Calculated properties

crystal	symmetry	case	theory	remark	formation energy [eV]
ZnLa3O	Imma	neutral La_{Zn} defect, 30-atom cell, chemical potentials of the pure elements	r2SCAN+SOC	doubtful: it includes the strain energy of another functional's geometry	1.08
stillwellite-type lead borophosphate	-	neutral H_{i} defect, 24-atom cell, chemical potentials of the pure elements	vdW-DF-cx	doubtful: it includes the strain energy of another functional's geometry	2.74
Sn5Cu6Au	P-6m2	neutral Au_{Sn} defect (site 3 of 3), 36-atom cell, chemical potentials of the pure elements	SevenNet-l3i5 (machine-learned potential)	-	0.34
CsGeO6I	P312	neutral F_{i} defect, 27-atom cell, chemical potentials of the pure elements	DFT (PBEsol)	-	0.37
BiSn2SbSe5	Cm	neutral Sn_{Sb} defect, 36-atom cell, chemical potentials of the pure elements	HSE06 hybrid DFT	doubtful: it includes the strain energy of another functional's geometry	-0.40
ordered TaW1.5Mo0.5N3	P3m1	neutral Vac_{N} defect (next to 4 W), 48-atom cell, chemical potentials of the pure elements	HSE06 hybrid DFT	doubtful: it includes the strain energy of another functional's geometry	0.43
Ga2Zn2Ca2Sr	R-3m	neutral Zn_{Ga} defect, 28-atom cell, chemical potentials of the pure elements	vdW-DF3-opt2	doubtful: it includes the strain energy of another functional's geometry	0.54
InPt4Ba	F-43m	neutral Vac_{Pt} defect, 24-atom cell, chemical potentials of the pure elements	DFT-LDA	doubtful: it includes the strain energy of another functional's geometry	1.58
BiAgCa2Se4	P2/m	neutral Vac_{Bi} defect, 32-atom cell, chemical potentials of the pure elements	SCAN+rVV10	doubtful: it includes the strain energy of another functional's geometry	2.88
ordered In0.5Ga0.5S	P63mc	neutral Ga_{In} defect, 32-atom cell, chemical potentials of the pure elements	r2SCAN meta-GGA	doubtful: it includes the strain energy of another functional's geometry	-0.31
ordered Cd0.25Hg0.25Zn0.5S	I-4	neutral Hg_{Cd} defect, 32-atom cell, chemical potentials of the pure elements	r2SCAN meta-GGA	-	1.20
Bi2AuCa	P4/nmm	neutral Vac_{Au} defect, 32-atom cell, chemical potentials of the pure elements	DFT (PBEsol)	-	0.42
Pd3Mn	P63/mmc	neutral Vac_{Mn} defect, Mn-rich case, periodic cell with 24 atoms	HSE06 hybrid DFT	doubtful: it includes the strain energy of another functional's geometry	3.17
As	P-3m1	neutral N interstitial, 36-atom cell, from the pure elements	HSE06+D3(BJ)	doubtful: it includes the strain energy of another functional's geometry	2.13
PdPtSi2	P21/m	neutral Vac_{Pt} defect, 32-atom cell, chemical potentials of the pure elements	PET-OMAD-S (machine-learned potential)	-	2.33
Sn5Ge3Si4	P3m1	neutral Vac_{Sn} defect (site 5 of 5), 36-atom cell, chemical potentials of the pure elements	DFT-LDA	doubtful: it includes the strain energy of another functional's geometry	0.38
AlAuNb	I4mm	neutral Vac_{Au} defect, 27-atom cell, chemical potentials of the pure elements	PET-MAD-S 1.6 (machine-learned potential)	-	1.31
SnNb14Ta	P4/mmm	neutral Vac_{Nb} defect (site 4 of 5), 32-atom cell, chemical potentials of the pure elements	TM	doubtful: it includes the strain energy of another functional's geometry	2.70
LaPd2Al4Si	P4/nmm	neutral Pd vacancy (8-fold site), 32-atom cell, from the pure elements	PET-MAD-S 1.6 (machine-learned potential)	-	3.19
In5FeHf	Pmmm	neutral Vac_{Hf} defect, 28-atom cell, chemical potentials of the pure elements	PET-OMat-S (machine-learned potential)	-	0.09
ordered Ga0.25Al0.75As0.625Sb0.375	Cm	neutral Sb_{As} defect (site 3 of 5), 48-atom cell, chemical potentials of the pure elements	DFT (PBEsol)	doubtful: it relaxed to a cell whose proportions differ from the given one's by over 8%	0.64
VKS2O8	R-3	neutral O_{i} defect, 36-atom cell, chemical potentials of the pure elements	DFT (PBEsol)	-	-0.89
Ca4Ag3Bi8	P-4m2	neutral Ag vacancy (site 3 of 3), 30-atom cell, from the pure elements	BEEF-vdW	doubtful: it includes the strain energy of another functional's geometry	-0.11
CaRh6As4	P-6m2	neutral H interstitial, 33-atom cell, from the pure elements	r2SCAN-L	doubtful: it includes the strain energy of another functional's geometry	0.63